Calculated properties

We ran MACE-MPA-0 (machine-learned potential) on scandium selenide (Sc3Se) (Cmcm) and found that its mean atomic volume is 21.4 Å^3/atom.
When barium iridium silicide (BaIr4Si4) (I4/m) is calculated with SevenNet-l3i5 (machine-learned potential), the mean atomic volume is 17.8 Å^3/atom.
We ran DFT (LDA) on Ga2Sn2Bi (P4/mbm) and found that its mean atomic volume is 23.7 Å^3/atom.
When Zr3Mn2Zn intermetallic (P4/mmm) is calculated with DFT (PBEsol), the mean atomic volume is 16.4 Å^3/atom.
When Cd3MnS2Se2 (C2/m) is calculated with PET-OMat-S (machine-learned potential), the mean atomic volume is 21.4 Å^3/atom.
We ran hybrid DFT (HSE06) on Li2SnS2Se (Cmc21) and found that its mean atomic volume is 23.4 Å^3/atom.
We ran DFT (r2SCAN) on potassium lithium silver selenide (K2LiAgSe2) (P-4m2) and found that its mean atomic volume is 25.4 Å^3/atom.
We ran DFT (PBEsol) on Zr4Ta3Nb4VN4 (I4mm) and found that its mean atomic volume is 14.7 Å^3/atom.
We ran MACE-MPA-0 (machine-learned potential) on TiCoAl2 intermetallic (R3m) and found that its mean atomic volume is 14.4 Å^3/atom.
We ran r2SCAN+SOC on Sr2Au2Bi intermetallic (P4/mbm) and found that its mean atomic volume is 28.7 Å^3/atom.
When W2IrPt intermetallic (P4/mmm) is calculated with PET-OMat-S (machine-learned potential), the mean atomic volume is 15.4 Å^3/atom.
We ran DFT (PBEsol) on TiIn (Pmma) and found that its mean atomic volume is 18.6 Å^3/atom.
When Li2BaSiTe4 (I-42m) is calculated with PET-MAD-S 1.6 (machine-learned potential), the mean atomic volume is 31.6 Å^3/atom.
When LaBrI2 (P21/m) is calculated with DFT (r2SCAN), the mean atomic volume is 37.4 Å^3/atom.
When ordered Sc0.5In1.5ZnN (Amm2) is calculated with DFT (PBEsol), the mean atomic volume is 16.5 Å^3/atom.
We ran DFT (r2SCAN) on ZrTi7Se8 (Cm) and found that its mean atomic volume is 18.0 Å^3/atom.